First-principles data

clean cobalt (0001) surface, ordered monolayer of the phosphonic acid C6H7O3P (R-PO(OH)2 → RPO3* + H2, R = phenyl), 3.17 molecules/nm², 1 per cell by BEEF-vdW on rev-vdW-DF2 geometries (remark: not checked against measurements; uncertain by about 0.2 μB) → coating-induced spin moment change of the ferromagnetic slab 0.4 μB per molecule